Calculated properties

| formula | system | method | result |
|---|---|---|---|
| ligand redistribution Ga(CH3)3(g) + SiF4(g) → Ga(CH3)2F(g) + SiF3CH3(g) | - | ωB97X-D3(BJ) | length of the reacting Ga–C bond in the first reactant 1.97 Å; Mayer bond order (MBO) of the reactive Ga–C bond in the first reactant 1.03; net charge on the Ga atom in reactant 1 by Hirshfeld partitioning 0.52 e; r(Si-F) for the reacting bond of reactant 2 1.57 Å; Mayer bond order of the reacting Si-F bond in the second reactant 1.20; q(Si) (Hirshfeld, second reactant) 0.69 e |
| pre-reactive complex for the protonolysis reaction Ga(C2H5)3 + CH3CH2OH → Ga(CH3CH2O)(C2H5)2 + C2H6 in the gas phase | multiplicity: singlet | ωB97X-D3(BJ) | r_Ga–C (bond cleaved in the reaction) 2.00 Å; Mayer bond order (MBO) of the Ga–C bond cleaved during the reaction 0.99; r_H–O (bond cleaved in the reaction) 0.97 Å; Mayer bond order (MBO) of the H–O bond cleaved during the reaction 0.94; Ga-O internuclear distance for the bond formed in going from reactants to products 2.20 Å; Mayer bond order for the gallium–oxygen bond established in the course of the reaction 0.28 |
| activated complex in the gas-phase protolytic reaction between Ga(C2H5)2Cl and HCl that yields Ga(C2H5)Cl2 and C2H6 | on the singlet potential energy surface | ωB97X-D3(BJ) | d(Ga–C) of the breaking bond 2.09 Å; Mayer bond order of the breaking Ga–C bond 0.72; d(H–Cl) of the breaking bond 1.49 Å; Mayer bond order of the breaking H–Cl bond 0.57; distance between the Ga and Cl atoms of the bond being made 2.51 Å; forming-bond Ga-Cl Mayer BO 0.42 |
| ligand redistribution GaH2(CH3)(g) + BH3(g) → GaH3(g) + BH2CH3(g) | - | ωB97X-D3(BJ) | length of the reacting Ga–C bond in the first reactant 1.96 Å; Mayer bond order (MBO) of the reactive Ga–C bond in the first reactant 1.04; net charge on the Ga atom in reactant 1 by Hirshfeld partitioning 0.43 e; r(B-H) for the reacting bond of reactant 2 1.20 Å; Mayer bond order of the reacting B-H bond in the second reactant 0.98; q(B) (Hirshfeld, second reactant) 0.18 e |
| activated complex in the gas-phase protolytic reaction between Ga(CH3O)(CH3)2 and CH3OH that yields Ga(CH3O)2(CH3) and CH4 | on the singlet potential energy surface | ωB97X-D3(BJ) | d(Ga–C) of the breaking bond 2.21 Å; Mayer bond order of the breaking Ga–C bond 0.56; d(H–O) of the breaking bond 1.24 Å; Mayer bond order of the breaking H–O bond 0.41; distance between the Ga and O atoms of the bond being made 1.97 Å; forming-bond Ga-O Mayer BO 0.56 |